reaction Ru(cyclo[C(CH(CH3)2)CHCHC(CH2)CHCH])(chd)* → Ru(chd)* + cyclo[C(CH(CH3)2)CHCHC(CH2)CHCH]* on Ru(0001), chd: 1,3-cyclohexadiene; optB88-vdW//rev-vdW-DF2 (remark: the same calculation in rev-vdW-DF2 missed its lab check); ETS − EIS, with the adsorbed reactant as initial state: 0.63 eV
SiF(a) → F(a) + Si(a) dissociation step on the Si-terminated (112) facet of tetragonal WSi2; optB88-vdW//rev-vdW-DF2 (remark: the same calculation in rev-vdW-DF2 missed its lab check; the surface itself rearranges); ETS − EIS, with the adsorbed reactant as initial state: 0.68 eV
the reaction IrH(PF3)4* → IrH(PF3)3* + PF3* on Al/Ir-terminated IrAl(110); optB88-vdW//rev-vdW-DF2 (remark: the same calculation in rev-vdW-DF2 missed its lab check; a lower path, on which other bonds change too, may exist); ETS − EIS, with the adsorbed reactant as initial state: 0.87 eV; apparent activation energy relative to the gas-phase reactant: 0.10 eV
the reaction Co(CH3CH(CH2)NC(CH3)NCH(CH3)CH3)* → Co* + CH3CH(CH2)NC(CH3)NCH(CH3)CH3* on Co(0001); RPBE//rev-vdW-DF2; ETS − EIS, with the adsorbed reactant as initial state: 1.48 eV
decomposition of surface-bound HN(CH3)2 to surface-bound CH3NHCH2 and hydrogen adatom on Rh(111); optB88-vdW//rev-vdW-DF2 (remark: the same calculation in rev-vdW-DF2 missed its lab check); ETS − EIS, with the adsorbed reactant as initial state: 0.82 eV; apparent activation energy relative to the gas-phase reactant: -0.63 eV
CH3C(CH)CH2* → CH3C(C)CH2* + H* on the Al-terminated Al3Ta(110) surface; RPBE//rev-vdW-DF2; ETS − EIS, with the adsorbed reactant as initial state: 0.95 eV
the reaction Ta(CO)4* → Ta(CO)3* + CO* on N-terminated ε-TaN(10-11); RPBE//rev-vdW-DF2; ETS − EIS, with the adsorbed reactant as initial state: 0.48 eV
decomposition of surface-bound SiH2Cl to surface-bound SiHCl and hydrogen adatom on Cu(111); rev-vdW-DF2 (remark: this method missed its lab check); ETS − EIS, with the adsorbed reactant as initial state: 0.30 eV
cyclo[CH(SiCl)CHCHCHCH]* ⟶ cyclo[CH(Si)CHCHCHCH]* + Cl* on NbSi2(10-12) with Si termination; r²SCAN+rVV10//rev-vdW-DF2 (remark: the same calculation in rev-vdW-DF2 missed its lab check; the barrier may be too low, as DFT didn't follow the whole path); ETS − EIS, with the adsorbed reactant as initial state: 0.32 eV
the reaction MoOBr2* → MoBr2* + O* on Si-terminated tetragonal MoSi2(112); rev-vdW-DF2 (remark: this method missed its lab check); ETS − EIS, with the adsorbed reactant as initial state: 0.28 eV
cyclo[CH(SiH)CHCHCHCH]_ads → Cp_ads + SiH_ads on PtSi(011) (Si termination, b < a < c); RPBE//rev-vdW-DF2; ETS − EIS, with the adsorbed reactant as initial state: 0.73 eV
CCHC* → CCC* + H* on the Al-terminated Al3Ti(110) surface; rev-vdW-DF2 (remark: this method missed its lab check); ETS − EIS, with the adsorbed reactant as initial state: 1.43 eV
CH3CHCHC* dissociation to CH3CCHC* and H* on NiSi(010) with mixed Ni/Si termination (indexed with b < a < c); rev-vdW-DF2 (remark: this method missed its lab check); ETS − EIS, with the adsorbed reactant as initial state: 1.27 eV
reaction cyclo[C(CCH2)CCHCHCH]* → cyclo[CCCHCHCH]* + CH2C* on Si-terminated NiSi2(111); rev-vdW-DF2 (remark: this method missed its lab check); ETS − EIS, with the adsorbed reactant as initial state: 1.61 eV
SiH_ads → H_ads + Si_ads step on the Si-terminated Mo3Si(110) surface; r²SCAN+rVV10//rev-vdW-DF2 (remark: the same calculation in rev-vdW-DF2 missed its lab check); ETS − EIS, with the adsorbed reactant as initial state: 0.39 eV
decomposition of surface-bound MoH2 to surface-bound MoH and hydrogen adatom on Mo(111); optB88-vdW//rev-vdW-DF2 (remark: the same calculation in rev-vdW-DF2 missed its lab check); ETS − EIS, with the adsorbed reactant as initial state: 0.31 eV
reaction Al(EtCp)(CH3)2* → Al(EtCp)(CH3)* + CH3* on Al-terminated RuAl(100); rev-vdW-DF2 (remark: this method missed its lab check); ETS − EIS, with the adsorbed reactant as initial state: 0.95 eV; apparent activation energy relative to the gas-phase reactant: -0.83 eV
surface reaction SiH3SiH2_ads → SiH3_ads + SiH2_ads at the Co/Si-terminated (100) surface of CoSi; optB88-vdW//rev-vdW-DF2 (remark: the same calculation in rev-vdW-DF2 missed its lab check; the saddle has no imaginary mode on a rigid slab); ETS − EIS, with the adsorbed reactant as initial state: 0.35 eV
dissociation step *CH2C → *CH2 + *C on the (111) facet of Ni; rev-vdW-DF2 (remark: this method missed its lab check); ETS − EIS, with the adsorbed reactant as initial state: 1.60 eV
CHOH* → COH* + H* on the Si-terminated TaSi2(10-12) surface; RPBE//rev-vdW-DF2 (remark: the surface itself rearranges); ETS − EIS, with the adsorbed reactant as initial state: 0.62 eV
*C2H4 → *CH2CH + *H on the N/Ti-terminated TiN(100) facet; RPBE//rev-vdW-DF2 (remark: the reactant is unbound in this method, so this means little); ETS − EIS, with the adsorbed reactant as initial state: 1.39 eV
reaction Al(CH3)3* → Al(CH3)2* + CH3* on Al-terminated θ-CuAl2(001) precovered with 1.6 hfac per nm², 1.83 nm² cell, hfac: hexafluoroacetylacetonate; r²SCAN+rVV10//rev-vdW-DF2 (remark: the same calculation in rev-vdW-DF2 missed its lab check on clean surfaces' barriers; the surface itself rearranges; the barrier may be far too high, as the path may not begin at the reactant's lowest pose; the layer rearranges into a higher form than its reference, and a lower one may exist); ETS − EIS, with the adsorbed reactant as initial state: 0.20 eV
the reaction SiH3OC(CF3)(CHC(CF3)(O))* → SiH2OC(CF3)(CHC(CF3)(O))* + H* on Ir(111); RPBE//rev-vdW-DF2 (remark: the path may rise further; it probably has a faster way to split; only an estimate, as no saddle converged; the reactant is unbound in this method, so this means little); ETS − EIS, with the adsorbed reactant as initial state: 0.36 eV
hydrogen atom transfer from adsorbed cyclo[CH2CH2CHCHCH] to the Al/Rh-terminated RhAl(110) surface to leave adsorbed cyclopentadiene; optB88-vdW//rev-vdW-DF2 (remark: the same calculation in rev-vdW-DF2 missed its lab check); ETS − EIS, with the adsorbed reactant as initial state: 0.72 eV